Task: estimate the r2SCAN result for orthorhombic Li2CdRuF8 (space group Cmmm).
Answer: magnetization M 0.00 Bohr magnetons per atom

Q: What does r2SCAN+U give for monoclinic Bi2NiRhO6 (space group P21/c)?
A: The magnetization M is 0.10 Bohr magnetons per atom.